[MEAM (force field)] Fe3 Mn2 Ni5 (space group P4/mmm): shear modulus (Hill average) = 67.41 GPa, Young's modulus (Hill average) = 178.8 GPa, elastic constant C11 = 312.4 GPa, elastic constant C12 = 82.62 GPa, elastic constant C13 = 115.7 GPa, elastic constant C33 = 291.0 GPa
[HISS] Fe1 Mo3 (space group Pm-3n), with the lattice vectors of V3Fe: bulk modulus = 564 GPa
[GW (G0W0 from r2SCAN)] Cd4 S3 Te3 Zn2 (space group Cm), (001) in-plane biaxial strain of +1%, no out-of-plane cell relaxation: computed smallest direct gap = 1.130 eV
[PBEsol+D3(BJ)] CsSnI2Br (space group Pmmm): volume = 39.8 Å³ per atom
[MACE-MPA-0 (machine-learned potential)] Fe6 Pd1 Pt1 (space group C2/m), C2/m site ordering: volume = 13.0 Å³ per atom
[r2SCAN] O1 Rb1 S2 V2 (space group P4/mmm): energy of formation = -1.79 eV per atom
[LDA] Hf1 S6 V1 Zr1 (space group Cm), (010)-layered antiferromagnetic order: density of states within about 0.4 eV of the Fermi level = 0.483 states/eV per atom, largest spin moment on one atom = 0.942 μB
[optB88-vdW] Ru3Ag2Cu2 (space group I4mm): energy of formation = 0.29 eV per atom
[r2SCAN] MnNi2Al3 (space group P4/mmm) (remark: not the ground state; doubtful): bulk modulus = 129 GPa
[HSE12] Fe1 Mg1 Sc2 (space group P4/mmm), +2% (001) biaxial strain: volume = 19.7 Å³ per atom
[r2SCAN] Ca3 Gd1 N1 P2 (space group Immm): largest spin moment on one atom = 6.766 μB
[BLYP] Fe1 Ni4 Pd2 Pt1 (space group Pmmm), with the lattice vectors of FeCo2PtNi4: density of states within about 0.2 eV of the Fermi level = 1.097 states/eV per atom, spin polarisation near the Fermi level = -52.52 %, largest spin moment on one atom = 2.893 μB
[r2SCAN+rVV10] C1 Fe2 La1 Zn2 (space group P4/mmm) (remark: doubtful: the run may have ended in a false, metastable or unconverged electronic or spin state): net moment = 0.68 μB per atom
[HSE06] Br1 Cs2 F3 Pd1 (space group Amm2), (001) in-plane biaxial strain of -2.25%, no out-of-plane cell relaxation: mean distance to the nearest neighbour = 2.330 Å, shortest distance from Pd to its first shell of neighbours = 1.966 Å, longest distance from Pd to its first shell of neighbours = 2.014 Å
[PET-OMAD-S (machine-learned potential)] Pb1 Se3 Sn1 Zn1 (space group I4mm): energy of formation = -0.41 eV per atom
[PET-OMat-S (machine-learned potential)] B1 Co6 Ge2 (space group P-62m): energy of formation = -0.15 eV per atom
[r2SCAN] Mg5Co6Al (space group Immm): bulk modulus = 82 GPa
[TPSS] Cr1 Si6 Ti2 (space group C222), with the lattice vectors of V2CrSi6: density of states within about 0.2 eV of the Fermi level = 0.333 states/eV per atom
[LDA] Al1 Ca2 Cu3 Ge4 (space group P-4m2): density of states within about 0.2 eV of the Fermi level = 0.270 states/eV per atom
[SevenNet-l3i5 (machine-learned potential)] Hg4S3Se (space group P3m1): lowest optical phonon at the zone centre (negative if imaginary) = 19.93 cm⁻¹
[r2SCAN] Al8 Ir1 (space group I4/mmm), pressurized to 10 GPa: density of states within about 0.2 eV of the Fermi level = 0.391 states/eV per atom
[SevenNet-l3i5 (machine-learned potential)] B2 Ba1 Na2 O6 Sr1 (space group C2/m), C2/m configuration, 40% heteroatomic pairs: volume = 13.4 Å³ per atom
[WC] Ag2 Cu2 O3 (space group I4_1/amd), pressurized to 9 GPa (remark: doubtful): net moment = 0.04 μB per atom
[LDA] Co1 Ir1 Ni1 V1 (space group Pmmm): energy of formation = -0.34 eV per atom